According to r2SCAN, CsLiZnO2 (P3m1) has an average electron effective mass of 0.34 m_0.
According to r2SCAN, MgB2GeN4 (I-42m) (remark: doubtful) has an average electron effective mass of 0.59 m_0.
At the WC level, Ba2CaAl (P4/mmm) (lattice fixed to that of Sr2CaAl) shows a DOS within ~0.2 eV of EF of 0.881 states/eV per atom.
At the r2SCAN level, ordered Sc0.5Ga0.5N (P2/m) (ε_biax = +2.4% in the (100) plane) shows a theoretical direct gap Eg,dir of 1.565 eV.
At the PET-MAD-S 1.6 (machine-learned potential) level, MgCdSi2Sb4 (I-4) shows a mean atomic volume of 30.1 Å3/atom.
According to LDA, ZnCd4SSe4 (Imm2) has a mean atomic volume of 25.6 Å3/atom.
At the optB86b-vdW level, HfPtGa (P63/mmc) shows a DOS within ~0.2 eV of EF of 0.511 states/eV per atom.
At the SevenNet-l3i5 (machine-learned potential) level, Au2Ga2Te3Se (C2) (remark: without LO-TO splitting) shows a highest optical phonon frequency at Γ of 185 1/cm.